HSE06 predicts that Pb7STe6 (C2/m) has a computed smallest direct gap of 1.065 eV. HSE06 predicts that Pb3SSeTe (Imm2) has a computed smallest direct gap of 0.776 eV. LDA predicts that LiTaS$_{3}$ (Pnma, No. 62) has a computed smallest direct gap of 0.520 eV. HSE06 gives germanium(II) bromide (GeBr$_{2}$) (P$\bar{3}$m1, No. 164) a computed smallest direct gap of 2.978 eV. Experiment gives Bi2S3 (Pnma) a smallest direct gap of 1.7 eV (electrodeposited film). HSE06 gives bismuth trisulfide (Bi$_{2}$S$_{3}$) (P31c, No. 159) (+1.6% biaxial strain parallel to (0001), zero out-of-plane strain) a computed smallest direct gap of 1.958 eV, a hole mass (harmonic mean over directions) of 1.351 m_e, an energy relative to the unstrained cell of 1.766 meV/atom and a mean in-plane stress, positive in tension of 0.709 GPa. rev-vdW-DF2 gives La$_{2}$GeI$_{2}$ (R$\bar{3}$m, No. 166) a computed smallest direct gap of 0.362 eV. MS1 gives CaBi$_{2}$S$_{4}$ (R$\bar{3}$m, No. 166) a computed smallest direct gap of 1.512 eV. HSE06+D3(BJ) gives C$_{20}$H$_{17}$ClN$_{2}$O$_{4}$ (P1, No. 1) (external pressure of 1.5 GPa) a computed smallest direct gap of 3.992 eV. mBJ predicts that BaLi$_{4}$Sb$_{2}$ (R$\bar{3}$m, No. 166) (strained +6.75% in shear between [0001] and [11$\bar{2}$0]) has a computed smallest direct gap of 1.644 eV. HSE12 predicts that C$_{7}$H$_{8}$Te (P2$_{1}$, No. 4) (in the unit cell of C$_{7}$H$_{8}$Se) has a computed smallest direct gap of 3.825 eV. HSE06 predicts that Pb3Cd2Se5 (R-3m) (on the lattice of Pb3Cd2S5) has a computed smallest direct gap of 0.955 eV. HSE12 gives MgPb$_{4}$S$_{3}$Se$_{2}$ (R3m, No. 160) a computed smallest direct gap of 1.831 eV and a hole mass (harmonic mean over directions) of 0.885 m_e.